{"formula": "α-cristobalite SiO2(101) surface with 4.9 single silanol groups per nm²", "case": "band of the symmetric C-H stretch of CH2 bonded to C and Mo (one mode per cell) at the reacting site after the step O-MoCl4* + AlEt3 → O-MoEtCl3* + AlEt2Cl (earlier: MoCl5 binds at O-H and loses Cl as HCl), simulation cell of 1.6 nm²", "xc": "r²SCAN+rVV10", "remark": "the product may have lower forms", "mean bond distance of the stretching bonds [angstrom]": 1.091, "bond-projected interatomic force constant in Cartesian coordinates [eV/Å²]": 30.6}